Crystal, Method, Remark, Result, measured
rock-salt GdSb (100) on trigonal SrMg2N2 (0001), r²SCAN+rVV10, this method failed a lab check: work of separation, work of interfacial separation 0.956 J/m², -
orthorhombic NiSi (001) on fcc Ni (110), r²SCAN+rVV10, -, work of interfacial separation 4.20 J/m²; shortest interatomic distance across the interface 2.27 Å; work function difference (NiSi minus Ni) 0.103 eV, -
"cubic PbS (100) covered by cubic CoSi (110), coincidence cell 2", r²SCAN+rVV10 with HSE06 band edges, this method failed a lab check: a barrier's change between two metals on one substrate, Schottky barrier height for holes 0.283 eV, -
amorphous Si0.5Ta0.5O1.93N0.21 on 4H-SiC, r²SCAN with hybrid band edges, a learned potential made the glass, valence band offset (barrier for holes) 2.09 eV, -
V3Si/Cd2SeTe (001) interface, r²SCAN with HSE06 band edges, this method failed a lab check: a barrier's change between two contacts on one III–V crystal; this method failed a lab check: a barrier's change between two nitrides or other such compounds on Si or Ge, Schottky barrier height for electrons -0.141 eV; Schottky barrier height for holes 1.24 eV, -
Cd(0001) on LiF(110) (rock salt structure), r²SCAN+rVV10 with HSE06 band edges, -, Schottky barrier height for electrons 5.62 eV, -
"P21/c MoO2(010) on P4/mmm MnPt(101), fit 2", r²SCAN+rVV10, -, work of interfacial separation 2.28 J/m²; shortest interatomic distance across the interface 1.85 Å; work function difference (MoO2 minus MnPt) -0.269 eV, -
"α-CdP2 (110) covered by α-Al (111), coincidence cell 3", r²SCAN+rVV10 with HSE06 band edges, this method failed a lab check: a barrier's change between two metals on one substrate, Schottky barrier height for electrons 0.865 eV; Schottky barrier height for holes 1.25 eV, -
monoclinic Nb2O5 (100) covered by hexagonal Nb2AlC (0001), r²SCAN+rVV10 with HSE06 band edges, this method failed a lab check: a barrier's change between two metals on one substrate, Schottky barrier height for electrons 0.698 eV; Schottky barrier height for holes 3.41 eV, -
C49 ZrSi2, r²SCAN, -, heat of formation -0.66 eV/atom, formation enthalpy -159.5 kJ/mol (orthorhombic)
P63/mmc MnAs(10-10) on Pbam Bi2Al4O9(010), r²SCAN+rVV10, this method failed a lab check: work of separation, work of interfacial separation 0.240 J/m², -
Pd (001) on a β-gallia-type Ga2O3 (100) substrate, r²SCAN+rVV10, this method failed a lab check: a work of adhesion's change between two substrates, work of separation (WoS) 1.04 J/m²; work of adhesion (capped at twice the metal surface energy) 1.04 J/m²; θc 120 °, -